Tb5S7 in C2/m, (20-3) surface | r2SCAN+rVV10 | surface energy σ: 0.95 J/m²
orthorhombic LiBiO3 (lithium bismuthate) in Pccn, No. 56, (021) face | r2SCAN meta-GGA (remark: may be polar) | surface energy σ: 1.04 J/m²
HgTeO3 in P-1, (1-10) surface | r2SCAN meta-GGA | surface energy σ: 0.29 J/m²
hexagonal Ca1 In2 P2(10-10) surface in P63/mmc, No. 194 | r2SCAN meta-GGA | surface energy σ: 0.75 J/m²
monoclinic N3 Sc3 Zr1(31-2) surface in C2/m, No. 12 | r2SCAN meta-GGA | surface energy σ: 1.40 J/m²
tetragonal Nb5Ge3(101) surface | r2SCAN meta-GGA | surface energy σ: 1.94 J/m²
Mn2Ir in Cmmm, (311) surface | r2SCAN meta-GGA | surface energy σ: 2.09 J/m²
orthorhombic Ti1 V1 W2(112) surface in Immm, No. 71 | r2SCAN meta-GGA | surface energy σ: 2.79 J/m²
monoclinic Hg2 Mg3 Se5(42-1) surface in C2, No. 5 | r2SCAN meta-GGA | surface energy σ: 0.39 J/m²
Sc3In5 in Cmmm, (001) surface | r2SCAN meta-GGA | surface energy σ: 1.01 J/m²
hexagonal N6 Nb5(0001) surface in P63/mcm, No. 193 | r2SCAN meta-GGA | surface energy σ: 2.26 J/m²
Zn2GeSiN4 in Pmn21, (120) surface | r2SCAN meta-GGA | surface energy σ: 1.65 J/m²